{"formula": "CH2CCCHCHC* → CHCCCHCHC* + H* on Al/Ir-terminated IrAl(110)", "xc": "harmonic transition-state theory on optB88-vdW//rev-vdW-DF2", "remark": "the same calculation in rev-vdW-DF2 missed its lab check on barriers", "log10 k_fwd (s⁻¹) at 200 °C": 1.1, "log10 k_fwd (s⁻¹) at 300 °C": 3.2, "log10 k_fwd (s⁻¹) at 400 °C": 4.7, "log10 k_b (s⁻¹ per site, unit coverages) at 300 °C": 3.8}
{"formula": "a-HfO2 (6.7 OH/nm²)", "case": "tris(dimethylamino)(methyl)silane adsorbed, 1.19 nm² supercell", "xc": "transition-state theory on rev-vdW-DF2//r2SCAN+rVV10", "remark": "not checked against measurements; one patch of a glass that a learned potential made", "Arrhenius E_a for molecular desorption at 250 °C [eV]": 0.93, "log10 k_des (k_des in s⁻¹) for desorption of the intact molecule at 150 °C": 8.6, "log10 k_des (k_des in s⁻¹) for desorption of the intact molecule at 250 °C": 10.8, "log10 k_des (k_des in s⁻¹) for desorption of the intact molecule at 350 °C": 12.2}
{"formula": "gaseous ZrF2(NMe2)2", "case": "name: bis(dimethylamido)difluorozirconium", "xc": "ωB97X-D3(BJ)", "vibrational zero-point energy [eV]": 4.568}
{"formula": "clean W(110) surface", "case": "reaction Hf(MeCp)2Me(OMe) → Hf(MeCp)2(OMe)* + Me* (Hf(MeCp)2Me(OMe) = methoxo(methyl)bis(methylcyclopentadienyl)hafnium) at a full inhibitor layer of butanal (bound by butanal → C4H7O* + ½ H2; 4.0 per nm²), lateral cell area 1.48 nm², under 10 Pa of gas", "xc": "transition-state theory on rev-vdW-DF2//r2SCAN+rVV10", "remark": "not checked against measurements; an unconfirmed saddle; with estimated vibrations", "common logarithm of the forward reaction rate coefficient (per second, from the adsorbed state) at 250 °C": -15.7}
{"formula": "InGaZnO4 in a low-density amorphous state at 4.75 g/cm³", "case": "In atom (with a share of the trapped electrons; neighbours O at 2.11, 2.21, 2.24 and 2.25 Å; nearest metal Zn at 2.58 Å; 1.52 Å from the defect) at an O vacancy (charge 0; the missing O was bonded to 1 In, 1 Ga and 1 Zn; nearest metals In at 1.5 Å, Zn at 1.7 Å, Ga at 2.7 Å, Zn at 2.9 Å and Zn at 3.5 Å)", "xc": "r²SCAN", "remark": "such values missed their lab check, which had only other elements; a learned potential made the glass; includes a lasting rearrangement of the glass", "quadrupole coupling constant C_Q of ¹¹⁵In [MHz]": -236, "quadrupolar asymmetry parameter η_Q": 0.55}
{"formula": "SiI3OC(CH3)(CHC(CH3)(O))* → SiI2OC(CH3)(CHC(CH3)(O))* + I* on the Ru/Si-terminated (110) surface of CsCl-type RuSi", "xc": "RPBE//rev-vdW-DF2", "remark": "not checked against measurements; a lower, chelated state may have been missed", "energy of reaction with all species adsorbed separately [eV]": -1.99}
{"formula": "one gold atom on a suspended hexagonal BN single layer with a four-atom nanopore centred on a missing N site, its three neighbours also missing", "case": "in its adsorbed configuration", "xc": "r2SCAN+rVV10", "remark": "this method missed its lab check", "distance from the sheet's mid-plane [Å]": 0.05}
{"formula": "bis(1,4-di-tert-butyl-1,4-diazabutadiene)cobalt adsorbed on hydroxylated α-Al2O3(0001), with 15.3 bridging OH per nm²", "case": "coverage 0.73 per nm², intact", "xc": "ωB97M-V//r2SCAN+rVV10", "remark": "not checked against measurements", "binding energy to the surface (negative if bound) [eV]": -1.25}
{"formula": "gas-phase dissociative ionization e⁻ + SiMe2(NiPr2) → SiMe(NiPr2) + CH3⁺ + 2 e⁻", "xc": "PBE0-D3(BJ)//ωB97X-D3(BJ)", "remark": "not checked against measurements", "thermochemical threshold at 0 K [eV]": 12.16}
{"formula": "gaseous AlBrI", "case": "name: bromoiodoaluminium", "xc": "PBE0-D3(BJ)//ωB97X-D3(BJ)", "remark": "not checked against measurements", "VIE [eV]": 8.27, "EA (vertical) [eV]": 1.86, "adiabatic electron affinity [eV]": 2.46, "anion vertical detachment energy [eV]": 2.89}
{"formula": "diamond cubic silicon", "case": "arsenic at an interstitial site (As_i), M_tot = 1 μ_B at q = 0, M_tot = 0 μ_B at q = -1", "xc": "HISS", "remark": "such values missed their lab check", "E_em^vert (e⁻ capture, initial q = 0) [eV]": 0.27, "Franck-Condon photoionization energy for electron release from charge -1 [eV]": 0.55, "photon energy of vertical emission on hole capture at charge -1, if radiative [eV]": 0.86, "Franck-Condon photoionization energy for hole release from charge 0 [eV]": 1.15}
{"formula": "Cu2O(100) surface bearing 5.6 bridging OH groups per nm², representing the native oxide of copper", "case": "reaction O-H* + MoCl5 → O-MoCl4* + HCl at a full inhibitor layer of aniline (bound by aniline + OH* → C6H6N* + H2O; 4.2 per nm²), less one molecule per cell,, lateral cell area 1.43 nm², under 10 Pa of gas", "xc": "transition-state theory on optB88-vdW//r2SCAN+rVV10", "remark": "not checked against measurements; an unconfirmed saddle; with estimated vibrations", "log10 of the reactive sticking coefficient at 400 °C": -1.1}
{"formula": "[1-10] asymmetric tilt boundary Σ9 (552)/(-1-12) in fcc-Al", "xc": "GGA-PBEsol", "remark": "the same calculation in r2SCAN missed its lab check", "grain boundary energy [J m-2]": 0.516}
{"formula": "amorphous SiO2 with 4.1 F per nm²", "case": "etch step (*O)SiF3 + ClF3(g) → *OClF2 + SiF4(g) (ClF3 breaking the last Si-O back bond; once the site has reacted with 1 HF), at the Si that starts bonded to F at 1.56, F at 1.57, F at 1.57 and O at 1.61 Å, whose 1.61 Å bond breaks, 1.45 nm² cell", "xc": "HSE06-D3(BJ)//r2SCAN+rVV10 with a ωB97M-V cluster correction", "remark": "not checked against measurements; a better way to the gas may need less; one patch of a glass that a learned potential made; one site of one small amorphous model; other bonds change too; the surface is metastable, as it has a lower form", "desorption energy of the gas-phase product [eV]": 0.37}
{"formula": "N_O in amorphous Ga-Zn oxide (Ga:Zn = 1:5)", "case": "oxygen position formerly bound to gallium (1.81 Å) and zinc (1.86, 1.92 Å), electron chemical potential at the CBM, atomic references ½N2 and ½O2", "xc": "HISS", "remark": "a learned potential made the glass; not checked against measurements, and a related check on crystals missed; one site in one model; includes a lasting rearrangement of the glass", "formation energy in charge state +1 [eV]": 5.62}
{"formula": "W on Hf's site in free-standing monolayer 1T-HfSe2", "xc": "dielectric-dependent range-separated hybrid r2SCAN", "remark": "a charge is only barely stable; such values missed their lab check", "(+2/+1) charge transition level above the VBM [eV]": 0.06, "(+2/+1) charge transition level below the CBM [eV]": 1.99, "Fermi-level position of the +2/+1 charge-state transition, with the vacuum level as zero [eV]": -6.43}